Q: What does LAK ΔSCF on r²SCAN geometries give for an O atom (neighbours Ga at 1.89 Å (which has 3 O), Zn at 1.93 Å (4 O), In at 2.11 Å (5 O); 3.18 Å from the defect) at an O vacancy (charge 0; the missing O was bonded to 2 In, 1 Ga and 1 Zn; nearest metals Zn at 1.7 Å, Ga at 1.7 Å, In at 2.6 Å, In at 3.0 Å and In at 3.7 Å) in amorphous 3:2:1 indium-gallium-zinc oxide (remark: not checked against measurements; a learned potential made the glass)?
A: The core-level O 1s binding-energy shift (relative to its element's mean in the defect-free film) is -0.61 eV.

Task: estimate the HSE06 ΔSCF on r²SCAN geometries result for an O atom (neighbours Zn at 2.00 Å (which has 4 O), Zn at 2.01 Å (4 O), In at 2.09 Å (5 O), In at 2.25 Å (6 O)) in a-InZnO (In:Zn = 1:1) (defect-free, quenched sample 4) (remark: not checked against measurements; a learned potential made the glass).
Answer: core-level O 1s binding-energy shift (relative to its element's mean in the defect-free film) 0.08 eV

Q: What does HSE06 ΔSCF on r²SCAN geometries give for an O atom (neighbours Zn at 1.98 Å (which has 5 O), Zn at 2.05 Å (5 O), In at 2.08 Å (5 O), In at 2.46 Å (6 O)) in amorphous In-Ga-Zn oxide (In:Ga:Zn = 3:1:1) (defect-free, quenched sample 1) (remark: not checked against measurements; a learned potential made the glass)?
A: The core-level O 1s binding-energy shift (relative to its element's mean in the defect-free film) is -0.35 eV.

Task: estimate the HSE06 ΔSCF on r²SCAN geometries result for an O atom (neighbours Ga at 1.83 Å (which has 4 O), Zn at 1.91 Å (4 O), In at 2.13 Å (5 O); 3.3 Å from the defect) at an O vacancy holding one H (charge -1; as H on metal; the missing O was bonded to 1 Ga and 2 Zn; nearest metals Ga at 1.6 Å, Zn at 2.4 Å, Zn at 2.8 Å, Zn at 3.3 Å and Ga at 3.3 Å) in low-density a-InGaZnO4 (ρ = 5.53 g/cm³) (remark: not checked against measurements; a learned potential made the glass; metals trap two of the electrons, and in HSE06 such forms are almost never as stable as charge +1; without the cell's charged background, about 0.2 eV higher per unit of positive charge).
Answer: core-level O 1s binding-energy shift (relative to its element's mean in the defect-free film) -0.54 eV

Task: estimate the PBEsol ΔSCF on r²SCAN geometries result for O on N's site next to a vacancy of N in Si2N2O (space group Cmc21) (charge -2, atom: O with 2 Si at 1.64 to 1.71 Å, part of the defect) (remark: such values missed their lab check).
Answer: core-level O 1s binding-energy shift (relative to the perfect crystal) -2.87 eV

Task: estimate the HSE06 ΔSCF result for the mean line of the regular O atoms inside the amorphous SiO2 in a stack of a-HfO2/a-SiO2 stack (model 2) (remark: one small model of the interface; includes this model's interface dipole).
Answer: core-level O 1s binding-energy shift (relative to the mean line inside the amorphous HfO2) 1.85 eV

Q: What does r²SCAN ΔSCF on r²SCAN+rVV10 geometries give for an O atom (in C5MoO5; bonded to C; O-C 1.14 Å) of reacted Mo(CO)6 (split into C5MoO5 (on Si) and CO (on Si)) on clean Si(100)-p(2×2) with buckled dimers (coverage 0.85 per nm²) (remark: not checked against measurements; other products may be lower; less sure, as electrons probably drifted into a level that the hole pulls down)?
A: The core-level O 1s binding-energy shift (relative to O bonded to C in gaseous hexacarbonylmolybdenum) is -1.11 eV and the final-state (screening) part of the O 1s shift (relative to O bonded to C in gaseous hexacarbonylmolybdenum) is -1.64 eV.

Q: What does PBEsol ΔSCF on r²SCAN geometries give for La on Zr's site in monoclinic ZrO2 (space group P21/c) (charge -1, atom: O with 2 Zr at 1.98 to 2.10 Å and 1 La at 2.27 Å, 2.3 Å from the defect) (remark: such values missed their lab check)?
A: The core-level O 1s binding-energy shift (relative to the same site in the perfect crystal) is -0.46 eV and the core-level O 1s binding-energy shift (relative to the mean over O's sites in the perfect crystal) is -0.69 eV.

Task: estimate the HSE06 ΔSCF on r²SCAN+rVV10 geometries result for an O atom (in a molecule with no bond to the surface; bonded to H and C; accepting 2 H bonds from O, donating an H bond to O) of intact adsorbed iPrOH on (101) surface of α-cristobalite SiO2 with a single-silanol density of 4.9 nm⁻² (coverage 0.61 per nm²) (remark: not checked against measurements).
Answer: core-level O 1s binding-energy shift (relative to O bonded to H and C in gaseous iPrOH) 0.13 eV

Task: estimate the HSE06 ΔSCF result for an O atom (bonded to 1 H at 1.00 Å and 2 Al at 1.80 to 1.82 Å; bonded to the added H; 2.9 Å into the amorphous Al2O3 from the interface) at interstitial H (charge +1; 2.2 Å into the amorphous Al2O3 from the interface) in a stack of amorphous Al2O3 with an amorphous ZrO2 overlayer (remark: atoms' shifts narrowly missed their lab check; one small model of the interface; includes a wider rearrangement of the stack; includes this model's interface dipole).
Answer: core-level O 1s binding-energy shift (relative to the mean line inside the amorphous ZrO2 without the defect) 2.70 eV

Q: What does PBEsol ΔSCF on HSE06 geometries give for an added O atom (bonded to 1 C at 1.43 Å and 1 Si at 1.73 Å with an angle of 123°; 0.6 Å into the amorphous SiO2 from the interface at the C face (000-1) of 4H-SiC) at interstitial O (charge -2; 0.6 Å into the amorphous SiO2 from the interface at the C face (000-1) of 4H-SiC) in a stack of nitrided SiO2/4H-SiC (polar faces) (remark: atoms' shifts narrowly missed their lab check; one small model of the interface; a lower structure may be missing)?
A: The core-level O 1s binding-energy shift (relative to the mean line inside the amorphous SiO2 without the defect) is -2.35 eV, the initial-state part of the O 1s shift (relative to the mean line inside the amorphous SiO2 without the defect) is -1.22 eV and the final-state (screening) part of the O 1s shift (relative to the mean line inside the amorphous SiO2 without the defect) is -1.13 eV.

Q: What does r²SCAN ΔSCF give for an O atom (bonded to 2 Hf at 2.03 to 2.04 Å and 1 Ta at 2.14 Å; 2.1 Å into the monoclinic HfO2(001) from the electrode's outer plane) in a stack of monoclinic HfO2(001) between TaC(001) electrodes (remark: atoms' shifts narrowly missed their lab check; one small model of the interface; the shift's zero is unsure by a few tenths of an eV)?
A: The core-level O 1s binding-energy shift (relative to the mean line 3 to 5.5 Å from the metal in the monoclinic HfO2(001)) is -0.76 eV.